Bi2Se2S in R3m by sX-LDA => theoretical electronic band gap 0.72 eV
B2CO in I-42d by HSE06 => formation enthalpy -0.95 eV per atom
NaRuBiSbO6 in R3, +2.4% biaxial strain in the (0001) plane, other dimensions held by HSE06 => theoretical electronic band gap 0.00 eV
LuNiGa2 in Cmcm by AM05 => V/N 15.9 Å³/atom
AcFeO6Br in P312, on the lattice of AcFeO6I by r2SCAN (remark: doubtful: the run may have ended in a false, metastable or unconverged electronic or spin state) => magnetic moment 0.33 μ_B/atom
In4CuO7 in C2/m, on the lattice of Y4CuO7 by r2SCAN+rVV10 => density of states within about 0.4 eV of the Fermi energy 0.072 states/eV per atom
CdCN2 in P63/mmc by PET-OMat-S (machine-learned potential) => formation enthalpy -0.01 eV per atom
Y2Fe2In in Cmmm, +1.6% biaxial strain in the (010) plane by r2SCAN+rVV10 => V/N 20.8 Å³/atom